First-principles data

| Formula | Case | Functional | Remark | Result |
|---|---|---|---|---|
| non-crystalline HfO$_{2}$ carrying 6.7 OH per nm² of surface | surface O atom (bonded to 2 H and Hf; donating an H bond to O; 1.1 Å below the adsorbate-free surface's top heavy atom) beside reacted SiH3Cl (split into SiH3 (on O) and Cl (on Hf)), areal coverage of 0.84 per square nanometer | r2SCAN+rVV10 | one small patch, and a learned potential made the glass; other products may be lower | shortest O-H bond distance 0.96 Å; O-H bond length (max) 1.08 Å; r(O-Hf) 2.16 Å; d(H···O) of the donated H-bond 1.35 Å |
| hydroxylated α-Al$_{2}$O$_{3}$(0001) substrate with 5.1 × 10¹⁴ terminal and 5.1 × 10¹⁴ bridging OH groups per cm² | surface O atom (bonded to 2 H and Al; donating an H bond to O; 0.3 Å below the adsorbate-free surface's top heavy atom) beside intact adsorbed MeOH, areal coverage of 0.73 per square nanometer | r2SCAN+rVV10 | a bond of the surface opens | shortest O-H bond distance 0.97 Å; O-H bond length (max) 1.03 Å; r(O-Al) 1.92 Å; d(H···O) of the donated H-bond 1.58 Å |